Computed values

Bi2OSe2 (Cmc21)
functional: DFT (r2SCAN)
calculated density: 7.826 g/cm³
mean distance to the closest neighbouring atom: 2.479 Å
cell length a: 4.017 Å
unit cell dimension b: 15.82 Å
c lattice constant: 7.905 Å
average distance from the Se site to its first coordination shell: 3.145 Å

magnesium gallium selenide (Cmcm)
functional: DFT (r2SCAN)
calculated density: 5.471 g/cm³
mean distance to the closest neighbouring atom: 2.548 Å
cell length a: 3.788 Å
unit cell dimension b: 12.47 Å
c lattice constant: 12.33 Å
average distance from the Se site to its first coordination shell: 2.689 Å

InMgZn (F-43m)
functional: DFT (r2SCAN)
calculated density: 5.250 g/cm³
mean distance to the closest neighbouring atom: 2.759 Å
cell length a: 6.372 Å
avg. NN distance at the Zn site (8 neighbors): 2.759 Å

Mg2RuIn (P63/mmc)
functional: DFT (r2SCAN)
calculated density: 5.687 g/cm³
mean distance to the closest neighbouring atom: 2.698 Å
cell length a: 4.621 Å
c lattice constant: 8.353 Å
avg. NN distance at the In site (3 neighbors): 2.668 Å

C40 vanadium disilicide (P6222)
functional: DFT (r2SCAN)
calculated density: 4.746 g/cm³
mean distance to the closest neighbouring atom: 2.472 Å
cell length a: 4.532 Å
c lattice constant: 6.322 Å
avg. NN distance at the V site (10 neighbors): 2.565 Å
experiment: density 4.63 g/cm³ (C40), a = 4.56, c = 6.36 Å (C40)

Br2GeI2In2 (C2/m)
functional: DFT (PBEsol)
calculated density: 5.135 g/cm³
mean distance to the closest neighbouring atom: 2.977 Å
cell length a: 15.40 Å
unit cell dimension b: 4.173 Å
c lattice constant: 7.844 Å
β angle of the conventional unit cell: 113.3 deg

Hf3N4Nb (I4/mmm)
functional: DFT (r2SCAN)
calculated density: 12.47 g/cm³
mean distance to the closest neighbouring atom: 2.234 Å
cell length a: 4.500 Å
c lattice constant: 9.001 Å
avg. NN distance at the Nb site (6 neighbors): 2.264 Å

LuAl3O6 (R3)
functional: DFT (r2SCAN)
calculated density: 6.142 g/cm³
mean distance to the closest neighbouring atom: 1.897 Å
cell length a: 4.991 Å
c lattice constant: 13.23 Å
avg. distance from Al to its 6 NNs: 1.930 Å

Cu2HfSi2 (I4/mmm)
functional: DFT (r2SCAN)
calculated density: 8.569 g/cm³
mean distance to the closest neighbouring atom: 2.409 Å
cell length a: 3.709 Å
c lattice constant: 10.19 Å
avg. NN distance at the Cu site (4 neighbors): 2.334 Å

Sc3C (R-3c)
functional: DFT (r2SCAN)
calculated density: 3.182 g/cm³
mean distance to the closest neighbouring atom: 2.305 Å
cell length a: 5.712 Å
c lattice constant: 16.27 Å
avg. NN distance at the C site (6 neighbors): 2.305 Å

CGeSi2 (Pmm2)
functional: DFT (PBEsol)
calculated density: 3.804 g/cm³
mean distance to the closest neighbouring atom: 2.069 Å

AsNb2P5Ta2V2 (Cm)
functional: DFT (r2SCAN)
calculated density: 7.962 g/cm³
mean distance to the closest neighbouring atom: 2.465 Å
cell length a: 11.72 Å
unit cell dimension b: 3.290 Å
c lattice constant: 9.916 Å
β angle of the conventional unit cell: 106.3 deg